DFT results

formula; case; theory; remark; electronic energy of the singlet state with respect to the quintet state [eV]
gaseous W(NH2)2; name: diamidotungsten; PBE0-D3(BJ)//ωB97X-D3(BJ); "the singlet is spin-contaminated, so the true gap may differ much; a ground state's spin is unsure"; 0.55
gaseous RuHCl; name: chlorohydridoruthenium; B2GP-PLYP-D3(BJ)//ωB97X-D3(BJ); "the singlet is spin-contaminated, so the true gap may differ much; a ground state's spin is unsure"; 0.42
gaseous NbBr2⁻; quintet, anion of: niobium dibromide; PBE0-D3(BJ)//ωB97X-D3(BJ); "the singlet is spin-contaminated, so the true gap may differ much; a ground state's spin is unsure"; 0.72
gaseous MoSF⁻; quintet, anion of: fluorosulfidomolybdenum; PBE0-D3(BJ)//ωB97X-D3(BJ); "the singlet is spin-contaminated, so the true gap may differ much; a ground state's spin is unsure"; 0.66
gaseous CoO2⁻; quintet, anion of: cobalt dioxide; ωB97M-V//ωB97X-D3(BJ); the singlet is spin-contaminated, so the true gap may differ much; 0.40
gaseous MoEt⁻; quintet, anion of: ethylmolybdenum; B2GP-PLYP-D3(BJ)//ωB97X-D3(BJ); "the singlet is spin-contaminated, so the true gap may differ much; spin-contaminated"; 0.46
gaseous Mo(OH)2; name: dihydroxomolybdenum; B2GP-PLYP-D3(BJ)//ωB97X-D3(BJ); the singlet is spin-contaminated, so the true gap may differ much; 0.67
gaseous IrFCl⁺; quintet, cation of: chlorofluoroiridium; B2GP-PLYP-D3(BJ)//ωB97X-D3(BJ); the singlet is spin-contaminated, so the true gap may differ much; 0.59